Calculated properties

Formula, Space group, Method, Photon energy at which the direct absorption coefficient reaches 1 μm⁻¹ [eV], Computed E_onset − Eg [eV], Photon energy at which the direct absorption coefficient reaches 10 μm⁻¹ [eV], Direct absorption coefficient at 589 nm [per μm], Limiting efficiency of a 0.5-micrometre-thick solar cell based on the direct absorption spectrum [%]
In3(BF4)F2, Cmcm, r²SCAN+rVV10 shifted to the HSE06 gap, 3.08, 0.51, 3.30, 0.00, 3.0